Compound	Symmetry	Theory	N_v at room temperature [cm⁻³]	Energy separation to the next valence band of the same spin [eV]	ΔE to VB top of opposite spin [eV]
MnCr2TiSe6	R3	DFT-r2SCAN	8.9e+19	0.00	0.28